Computed values

wurtzite ZnO doped with 16.7% Co on the cation sites, stress-free, one quasi-random Zn40Co8O48 cell | HSE06 on r2SCAN+rVV10 geometries (remark: this method missed its lab check; a structure has almost no gap, so the k-mesh may be too coarse) | computed energy gap (counting any defect levels) 1.93 eV
polar orthorhombic (Pca21) HfO₂ with Ba on 3.12% of the cation sites and Ta on 6.25% of the cation sites, stress-free, one quasi-random Hf29Ta2BaO64 cell, uniform polarization reversal with the polar and spacer layers swapping roles | HSE06 on r2SCAN+rVV10 geometries | computed energy gap (at the transition state) 5.55 eV
rock salt AlN with Mg on 4.17% of the cation sites and Ge on 4.17% of the cation sites, stress-free, one quasi-random Al44Mg2Ge2N48 cell | HSE06 on r2SCAN+rVV10 geometries (remark: this method missed its lab check) | computed energy gap (counting any defect levels) 4.45 eV
Al₀.₇₅Sc₀.₂₅N with dual cation substitution by Zn (4.17%) and Hf (4.17%) in the layered-hexagonal (h-BN-type) phase, layers held planar, stress-free, one quasi-random Al32Sc12Hf2Zn2N48 cell | HSE06 on r2SCAN+rVV10 geometries (remark: this method missed its lab check) | computed energy gap (counting any defect levels) 2.99 eV
perovskite-type SrHfO₃ with 1 Zn on the Hf sublattice and 1 vacancy on the O sublattice per 8 formula units, lowest arrangement found, stress-free, space group P1 | DD-PBE0 on r2SCAN+rVV10 geometries (remark: not checked against measurements) | computed energy gap 4.30 eV
wurtzite ZnS with Cd on 16.7% of the cation sites, stress-free, one quasi-random Zn40Cd8S48 cell, uniform polarization reversal through the layered hexagonal structure | HSE06 on r2SCAN+rVV10 geometries | computed energy gap (at the transition state) 2.56 eV
vacuum-separated ZrO₂ (001) slab containing 2 cation planes and constructed from the antipolar orthorhombic structure (space group Pbca), indexed on a 10.1 × 5.3 × 5.1 Å cell, bare | one-shot HSE06 on r2SCAN+rVV10 orbitals and geometries (remark: not checked against measurements; the film left that phase as it relaxed, and what it became depends on the search; the k-mesh can miss a band edge) | computed energy gap (counting any surface states) 6.18 eV
sphalerite-type Zn₀.₆₇Mg₀.₃₃O with 8.33% Na occupancy of the cation sites and a compensating vacancy fraction of 4.17% on the O sites, stress-free, one quasi-random Zn28Mg16Na4O46 cell | HSE06 on r2SCAN+rVV10 geometries (remark: this method missed its lab check) | computed energy gap (counting any defect levels) 2.80 eV
Pbcn-phase HfO₂ with Y and Mo substituting 6.25% and 3.12% of the cations, respectively, stress-free, one quasi-random Hf29Y2MoO64 cell | r²SCAN (remark: not checked against measurements) | computed energy gap (counting any defect levels) 2.67 eV
N/H anion-site codoped P21/c monoclinic ZrO₂ at 1.56% and 1.56% of anion sites respectively, stress-free, Zr32O62NH cell | HSE (remark: not checked against measurements) | computed energy gap (counting any defect levels) 4.98 eV
Er-substituted Pbca HfO₂ (antipolar orthorhombic), Er/(all cations) = 6.25%, compensating O vacancy site fraction = 1.56%, clamped to the polar phase's (111) plane at +2% biaxial strain, in its own lowest orientation, one quasi-random Hf30Er2O63 cell | HSE06 on r2SCAN+rVV10 geometries (remark: not checked against measurements; 4f levels left out) | computed energy gap (counting any defect levels) 5.58 eV
zinc blende GaN with Be on 16.7% of the cation sites and Zr on 16.7% of the cation sites, stress-free, one quasi-random Ga32Be8Zr8N48 cell | GGA-PBEsol (remark: the same calculation in HSE06 missed its lab check) | computed energy gap (counting any defect levels) 2.28 eV